Simulation summary

| Compound | Symmetry | System | Functional | Remark | Result |
|---|---|---|---|---|---|
| monoclinic Sc$_{2}$Cu$_{2}$Zn$_{3}$ intermetallic | C2/m | (100) face, 8.3 Å thick layer | HSE12s | - | calculated band gap 0.00 eV |
| rhombohedral niobium manganese germanide Nb$_{2}$Mn$_{3}$Ge | R$\bar{3}$m | substitutional Ta on the Nb site (TaNb), dopant: Ta, 6.25% | PBEsol | - | density of states within about 0.4 eV of the Fermi energy 1.044 states/eV per atom; near-E$_{F}$ spin polarization 43.78 %; total spin moment per cell 23.62 Bohr magnetons; maximum local spin moment 1.115 Bohr magnetons |
| trigonal palladium gold antimonide PdAuSb$_{2}$ (10$\bar{1}$0) surface | P$\bar{3}$m1 | 7.4 Å thick layer | LDA+SOC | - | vacuum work function 4.93 eV |
| orthorhombic scandium ruthenium germanide Sc$_{6}$Ru$_{5}$Ge (001) surface | Immm | 20.2 Å thick layer | optB88-vdW | - | density of states within about 0.2 eV of the Fermi energy 0.637 states/eV per atom |
| monoclinic ordered Mg$_{0.625}$Zn$_{0.375}$O | Pm | neutral missing O atom (VO) (site 4 of 8), 32-atom supercell, elemental reference states | PBEsol | - | formation energy E$_{f}$ 5.58 eV |
| Bi3SbS2Se2Te2 | Cm | - | SevenNet-0 (machine-learned potential) | doubtful: it includes the strain energy of another functional's geometry | enthalpy of mixing ΔH$_{mix}$ from the C2/m end members Sb$_{2}$SSeTe and Bi$_{2}$SSeTe -1.740 meV atom⁻¹ |
| gallium nitride GaN | - | (110)-oriented film, ~8 Å thick, outermost Ga replaced by Sc | r2SCAN | - | ionization potential (IP) 3.02 eV |
| monoclinic Li$_{2}$AlPt$_{3}$Pd$_{6}$ intermetallic | C2/m | - | PBEsol | - | density of states within about 0.4 eV of the Fermi energy 0.761 states/eV per atom; G$_{H}$ 60.77 GPa; E$_{Hill}$ 163.7 GPa; largest normal-mode wavenumber at the simulation cell's Brillouin-zone center 369.2 cm^-1; enthalpy of mixing ΔH$_{mix}$ from the P4/mmm end members LiPtPd$_{2}$ and AlPtPd$_{2}$ 4.172 meV atom⁻¹; Poisson's ratio from the Hill-averaged bulk and shear moduli 0.347 |
| tetragonal MoCu$_{5}$ intermetallic | P4/mmm | - | r²SCAN+D3(BJ) | - | calculated band gap 0.00 eV |
| tetragonal LaRhPtAl$_{2}$ intermetallic | P4/nmm | (100) face, 4.3 Å thick layer | PBEsol | - | density of states within about 0.2 eV of the Fermi energy 0.531 states/eV per atom |
| orthorhombic lithium zirconium oxide Li$_{2}$ZrO$_{3}$ (010) surface | Cmmm | 14.2 Å thick layer | HSE06 | - | surface energy σ 0.58 J/m² |
| orthorhombic calcium lanthanum copper telluride CaLaCuTe$_{3}$ | Cmcm | - | HSE06 | - | calculated largest gap near E$_{F}$ 1.292 eV; calculated energy gap between occupied and unoccupied states 1.292 eV |
| orthorhombic FeCrCu$_{4}$Si$_{2}$Se$_{8}$ | Amm2 | - | SOGGA11 | doubtful: it includes the strain energy of another functional's geometry | enthalpy of formation -0.19 eV per atom |
| orthorhombic Ag$_{6}$ZnSn$_{2}$ intermetallic | Immm | neutral Zn-on-Ag antisite defect (ZnAg) (11-fold site), 27 atoms/cell | HSE03 | - | density of states within about 0.4 eV of the Fermi energy 0.277 states/eV per atom |
| orthorhombic Cu$_{2}$AgPS$_{4}$ | Pmn2$_{1}$ | - | r2SCAN | - | calculated largest gap near E$_{F}$ 1.525 eV; calculated energy gap between occupied and unoccupied states 1.525 eV |
| NiCu3 | C2/m | neutral Cu vacancy (site 2 of 3), 32-atom cell | optB88-vdW+U | - | density of states within about 0.4 eV of the Fermi energy 0.290 states/eV per atom |